DFT results

PBEsol + defect scattering theory run on cobalt disilicide in Fm3̄m, additional atom of gallium, having taken the site of one Co, which it pushed off (remark: not checked against measurements; less reliable, as a host atom has left its site; probably only metastable against splitting into two defects) finished: residual resistivity per atomic percent in the dilute limit = 14.7 μΩ cm per at.%
RPBE + defect scattering theory run on Al1 Cu1 in C2/m, F at a vacancy of Cu near Cu on Al's site, replacing one 4i Al atom whose nearest neighbor is Cu at 2.43 Å, cell with β = 125° (remark: not checked against measurements; less reliable, as a host atom has left its site) finished: direction-averaged residual resistivity per atomic percent in the dilute limit = 18.7 μΩ cm per at.%